Crystal	Space group	Case	Method	Result
Lu<sub>2</sub>MgGeO<sub>6</sub>	R3, No. 146	-1.2% biaxial strain in the (0001) plane	r2SCAN	E<sub>strain</sub> 4.076 meV atom⁻¹; average in-plane stress (tensile positive) -4.960 GPa
Nb2V2CN3	P2/m	-	PBEsol	volume 9.6 Å³ per atom